Crystal & System & Functional & Remark & Energy above the polar orthorhombic phase (Pca2_1) [meV per formula unit] \\
\hline
tetragonal (P42/nmc) ZrO2 with B on 6.25% of the cation sites and compensating vacancies on 1.56% of the O sites & stress-free, one quasi-random Zr30B2O63 cell & r2SCAN+rVV10 & this method missed its lab check; the tetragonal cell is distorted, and is tetragonal only on average & -26.7 \\
non-polar orthorhombic (Pbcn) HfO2 with La on 12.5% of the cation sites and Ta on 12.5% of the cation sites & stress-free, one quasi-random Hf24La4Ta4O64 cell & r2SCAN+rVV10 & not checked against measurements; the polar phase is strongly distorted & 2.7 \\